First-principles data

Formula, Symmetry, Method, Result
huntite-type B4Fe3LaO12, -, r²SCAN+U and HSE06, 11 component of the elastic stiffness tensor in Voigt notation 316 GPa; 12 component of the elastic stiffness tensor in Voigt notation 190 GPa; 13 component of the elastic stiffness tensor in Voigt notation 112 GPa; 33 component of the elastic stiffness tensor in Voigt notation 197 GPa; 44 component of the elastic stiffness tensor in Voigt notation 51.0 GPa; 14 component of the elastic stiffness tensor in Voigt notation 26.7 GPa
GeNi4O8Ti, #216, r²SCAN+U and HSE06, 11 component of the elastic stiffness tensor in Voigt notation 297 GPa; 12 component of the elastic stiffness tensor in Voigt notation 154 GPa; 44 component of the elastic stiffness tensor in Voigt notation 87.2 GPa
Ga3InO6, #8, DFT-r2SCAN, 11 component of the elastic stiffness tensor in Voigt notation 177 GPa; 12 component of the elastic stiffness tensor in Voigt notation 72.6 GPa; 13 component of the elastic stiffness tensor in Voigt notation 79.7 GPa; 22 component of the elastic stiffness tensor in Voigt notation 238 GPa; 23 component of the elastic stiffness tensor in Voigt notation 51.5 GPa; 33 component of the elastic stiffness tensor in Voigt notation 195 GPa
BaMgO6SrW, #216, DFT-r2SCAN, 11 component of the elastic stiffness tensor in Voigt notation 239 GPa; 12 component of the elastic stiffness tensor in Voigt notation 91.0 GPa; 44 component of the elastic stiffness tensor in Voigt notation 97.5 GPa
TiAuIn, F-43m, DFT-r2SCAN, 11 component of the elastic stiffness tensor in Voigt notation 164 GPa; 12 component of the elastic stiffness tensor in Voigt notation 95.5 GPa; 44 component of the elastic stiffness tensor in Voigt notation 58.0 GPa
half-Heusler BiNdPd, -, r²SCAN+rVV10 and r²SCAN, 11 component of the elastic stiffness tensor in Voigt notation 146 GPa; 12 component of the elastic stiffness tensor in Voigt notation 55.2 GPa; 44 component of the elastic stiffness tensor in Voigt notation 38.9 GPa
Ga2MgO4, #160, DFT-r2SCAN, 11 component of the elastic stiffness tensor in Voigt notation 337 GPa; 12 component of the elastic stiffness tensor in Voigt notation 132 GPa; 13 component of the elastic stiffness tensor in Voigt notation 104 GPa; 33 component of the elastic stiffness tensor in Voigt notation 333 GPa; 44 component of the elastic stiffness tensor in Voigt notation 76.7 GPa; 14 component of the elastic stiffness tensor in Voigt notation 30.8 GPa
Cu3MgScSe4, #215, DFT-r2SCAN, 11 component of the elastic stiffness tensor in Voigt notation 92.9 GPa; 12 component of the elastic stiffness tensor in Voigt notation 48.5 GPa; 44 component of the elastic stiffness tensor in Voigt notation 24.5 GPa
CdMg4Te5, #156, r²SCAN+rVV10 and r²SCAN, 11 component of the elastic stiffness tensor in Voigt notation 57.6 GPa; 12 component of the elastic stiffness tensor in Voigt notation 32.9 GPa; 13 component of the elastic stiffness tensor in Voigt notation 27.1 GPa; 33 component of the elastic stiffness tensor in Voigt notation 64.1 GPa; 44 component of the elastic stiffness tensor in Voigt notation 10.9 GPa; 14 component of the elastic stiffness tensor in Voigt notation 0.0 GPa
Bi2OSr4, #107, r²SCAN+rVV10 and r²SCAN, 11 component of the elastic stiffness tensor in Voigt notation 89.4 GPa; 12 component of the elastic stiffness tensor in Voigt notation 21.8 GPa; 13 component of the elastic stiffness tensor in Voigt notation 24.2 GPa; 33 component of the elastic stiffness tensor in Voigt notation 50.0 GPa; 44 component of the elastic stiffness tensor in Voigt notation 24.7 GPa; 66 component of the elastic stiffness tensor in Voigt notation 36.0 GPa
HfS6Ti, #6, r²SCAN+rVV10 and r²SCAN, 44 component of the elastic stiffness tensor in Voigt notation 20.8 GPa; 55 component of the elastic stiffness tensor in Voigt notation 10.6 GPa; 66 component of the elastic stiffness tensor in Voigt notation 35.5 GPa; 15 component of the elastic stiffness tensor in Voigt notation -0.3 GPa; 25 component of the elastic stiffness tensor in Voigt notation 0.5 GPa; 35 component of the elastic stiffness tensor in Voigt notation 1.6 GPa
MnO2Zn, #33, r²SCAN+U and HSE06, 11 component of the elastic stiffness tensor in Voigt notation 173 GPa; 12 component of the elastic stiffness tensor in Voigt notation 116 GPa; 13 component of the elastic stiffness tensor in Voigt notation 106 GPa; 22 component of the elastic stiffness tensor in Voigt notation 180 GPa; 23 component of the elastic stiffness tensor in Voigt notation 112 GPa; 33 component of the elastic stiffness tensor in Voigt notation 188 GPa